Computed values

| Crystal | Space group | Case | Theory | Remark | Result |
|---|---|---|---|---|---|
| 8-formula-unit SrTiO3 perovskite supercell with 4 Ba substituted for Sr and 4 Zr for Ti | - | one quasi-random cell, stress-free, space group P1, pseudocubic axes a ≤ b ≤ c, single domain at 0 K and fixed strain | LDA | the same calculation in r2SCAN+rVV10 missed its lab check; the cell is polar, so this may be a frozen ferroelectric's response; omits the quantum motion that keeps real SrTiO3 non-polar | directionally averaged static relative permittivity εr 63.6; εa(0) 71.8; static εr along b 58.4; static relative permittivity along the c axis 60.4 |
| ZnTe | F-43m, cubic | in tension along [100], other stresses relaxed | RPBE | the same calculation in r2SCAN missed its lab check; in r2SCAN an instability sets in before the peak | ideal strength in tension (first peak of the true stress vs. strain curve) 12.9 GPa |
| reaction of Si(NHSiH3)F2-NHSiH3 (cluster model of silicon nitride) with HO2⁻ in water that cleaves the Si-N bond of the cluster while leaving the O-O bond of HO2⁻ intact | - | 3 further explicit waters, etchant at 1 mol/L, associative path | r2SCAN-D4/SMD//B3LYP-D4 | this method missed its lab check; the change with temperature is unreliable; ωB97M-V's Si-N barriers are far below those from measured etch rates | base-10 logarithm of the per-bond Eyring rate in s⁻¹ at 80 °C and an etchant concentration of 1 mol L⁻¹ 6.6 |
| sp²-bonded amorphous BN | - | reaction B-N + H2S → B-SH + H-N of one molecule with one B-N bond, at one 1.46 Å bond picked as typical, with the attacked B bonded to 3 N, and the leaving N to 3 B at angles of 121° and 129° to the bond, at the transition state | r2SCAN+rVV10 | the glass is a bond-switching model | q_Bader(attacked B) 2.19 e; net Bader charge on the departing N -2.10 e; AIM charge on the sulfur atom from the reactant molecule -0.36 e; transferred-H Bader charge 0.33 e |
| gaseous NiCl(NH2) | - | name: amidochloronickel | G0W0@ωB97X-D3(BJ)//ωB97X-D3(BJ) | not checked against measurements | ionization energy of occupied level 19, counted from the highest, degenerate levels grouped 17.1 eV; ionization energy of occupied level 20, counted from the highest, degenerate levels grouped 23.8 eV; ionization energy of occupied level 21, counted from the highest, degenerate levels grouped 26.7 eV |
| AlH2F* on Al/Ru-terminated RuAl(110) | - | - | detailed balance with unit sticking on rev-vdW-DF2 | this method missed its lab check on binding energies | log10 k_des(200 °C) in s⁻¹ -23.3; log10 k_des(300 °C) in s⁻¹ -16.4; log10 k_des(400 °C) in s⁻¹ -11.7 |
| WSi2 | I4/mmm, tetragonal | Re impurity, rich limits set by the pure elements or spontaneous vacancies, ignoring other compounds | PBEsol on r2SCAN geometries | the same calculation in r2SCAN missed its lab check; may not be converged with the cell's size; this route is in doubt | activation energy for W-vacancy-mediated diffusion at equilibrium under W-rich conditions, referenced to the most stable site 9.96 eV; equilibrium activation energy for diffusion by the W vacancy mechanism, relative to its most stable site (Si-rich limit) 8.62 eV |
| AlN (wurtzite), Ca content 16.7% and Hf content 16.7% of cation sites | - | (0001) film at -1% biaxial strain, one quasi-random Al32Ca8Hf8N48 cell, uniform polarization reversal through the layered hexagonal structure | LDA | not checked against measurements | ferroelectric switching barrier 331.0 meV per formula unit; energy of the polarization-reversed state with respect to the starting state, for a fixed dopant arrangement -15.7 meV per formula unit; spontaneous polarisation along c, taken as half the switched charge 118.6 μC/cm² |
| wurtzite AlN | P63mc | interstitial N, net spin 2 μB at charge +1 and 1 μB at charge 0 | HSE06 | - | trap level Et − Ev (+/0) 2.22 eV; trap depth Ec − Et (+/0) 3.38 eV |
| 4H-SiC | - | F_C–Ga_Si, in its lowest form at each charge | HSE06 | not checked against measurements | P_min (q = 0), lowest principal value of the elastic dipole tensor Pij (P > 0 for expansion) -1.2 eV; middle principal value of the elastic dipole tensor Pij at q = 0 (positive = expands the crystal) 10.2 eV; maximum eigenvalue of the elastic dipole tensor Pij for q = 0 (positive = expansive) 26.7 eV |
| gas-phase silylation Ir(acac)(cod) + SiHCl3 → Ir(SiCl3)(cod) + Hacac | - | Hacac: acetylacetone (enol), acac: acetylacetonate, cod: 1,5-cyclooctadiene | ωB97X-D3(BJ) | - | entropy of the singlet transition state for step 1 of 2 relative to the separated reactants at 298 K and 1 bar -187.3 J/(mol K); ΔZPE‡ relative to separated reactants (singlet path, step 1 of 2) 2.8 kJ/mol |
| the aqueous oxidation of the In-Sb bond of InCl2(H2O)-SbH2 (a cluster model of InSb) by H2O2 | - | 3 further explicit waters, etchant at 1 mol/L, an alternative to the lowest path found, multistep oxidation | r2SCAN-D4/SMD//B3LYP-D4 | this method missed its lab check; the vibrations don't confirm a saddle; the metal has fewer neighbors than in many solids, so may react far more easily than its film; the metal may hold too few waters; ωB97M-V's barriers on metals are below measured ones | Gibbs energy of activation at 25 °C taken as the largest increase from the reactants or any preceding minimum 59.0 kJ/mol |
| tetragonal (P42/nmc) Hf0.25Zr0.75O2 with Sr on 6.25% of the cation sites and compensating vacancies on 3.12% of the O sites | - | stress-free, one quasi-random Zr23Hf7Sr2O62 cell | LDA | the same calculation in r2SCAN+rVV10 missed its lab check; the tetragonal cell is distorted, and is tetragonal only on average; nearer to cubic than to tetragonal | one third of the trace of the static dielectric tensor at fixed strain 34.9; lowest principal low-frequency permittivity at constant strain, electronic plus ionic 28.1; ε2^S (static, ε1^S ≤ ε2^S ≤ ε3^S, principal values) 29.0; highest principal component of the static clamped-strain permittivity 47.5 |
| A-type La2O3 | - | Si_La, charge +1, nearly C3v symmetry, local vibrational mode: the highest of 3, 2-fold degenerate | RPBE at r2SCAN's lattice | its lab check passed, but had no case like this | vibrational frequency in the harmonic approximation 840 cm-1 |
| non-crystalline In–Ga–Zn oxide with [In]:[Ga]:[Zn] = 4:2:3 | - | O atom (neighbours Ga at 1.93 Å (which has 5 O), Zn at 1.94 Å (4 O), Ga at 2.03 Å (5 O), In at 2.29 Å (4 O); 3.26 Å from the defect) at an O vacancy holding one H (charge 0; as H on metal; the missing O was bonded to 3 In; nearest metals In at 2.1 Å, In at 2.2 Å, In at 2.3 Å, Ga at 3.0 Å and Zn at 3.4 Å) | HSE06 on r2SCAN geometries | a learned potential made the glass; it may ionize in a larger cell; this form is never the stable one in HSE06 | spin-up minus spin-down s-electron count in the atomic PAW sphere 0.016 electrons; atomic p spin population (PAW sphere) 0.060 electrons |
| MFM capacitor at V = 0 (film: Pca21 ZrO2 (001), both electrodes: TiN (111) with Ti termination) | - | 8 cation planes thick, rock-salt TiN strained to fit the film, abrupt single-domain model, polarization counted from cubic fluorite, polarized from bottom to top, with one O moved from the film's outermost layer into the electrode at the top interface, one per 80 Å², neutral cell | spin-polarized r2SCAN+rVV10 on geometries relaxed without spin | the same calculation in r2SCAN+rVV10 missed its lab check; an electrode reconstructed; the defect may be spread over several sites | ΔE for O transfer (film → electrode) -0.41 eV |